V_O with NH added, near the amorphous La2O3/amorphous SiO2 interface, at a depth of 1.8 Å in amorphous La2O3 from interface 1 by HISS (remark: one site in one model; not checked against measurements) -> NH binding energy (positive = bound) vs. the free radical, charge state 0 before and after 6.52 eV
V_O with NH added, near the amorphous HfO2/amorphous InGa3Zn2O8 interface, at a depth of 0.7 Å in amorphous InGa3Zn2O8 from interface 1 by HSE06 hybrid DFT (remark: one site in one model; a nearby site is lower; a lower state of another sort isn't counted; a lower structure may be missing; the passivant doesn't stay bonded at the defect; the defect moves or rebonds away from this site; includes a wider rearrangement of the stack; not checked against measurements) -> NH binding energy E_b (free-radical reference, E_F at the a-InGa3Zn2O8 VBM, positive = bound) 11.93 eV, binding energy with respect to the gas-phase NH radical (positive when bound) for a Fermi level in the middle of the amorphous InGa3Zn2O8 band gap 6.21 eV
an O vacancy with added NH near the interface of monoclinic HfO2(001) on amorphous SiO2, 6.2 Å into the amorphous SiO2 from interface 1 by HISS (remark: one site in one model; includes a wider rearrangement of the stack; not checked against measurements) -> binding energy (positive if bound) relative to a free NH radical (Fermi level at the VBM of monoclinic HfO2) -1.55 eV, binding energy (positive if bound) relative to a free NH radical (Fermi level at mid-gap of monoclinic HfO2) 3.71 eV
V_O with NH added, near the amorphous SiO2/amorphous InGaZnO4 interface, at a depth of 1.6 Å in amorphous SiO2 from interface 1 by r2SCAN meta-GGA (remark: one site in one model; a nearby site is lower; a lower state of another sort isn't counted; the passivant doesn't stay bonded at the defect; not checked against measurements) -> NH binding energy (positive = bound) vs. the free radical, charge state +1 before and after 5.42 eV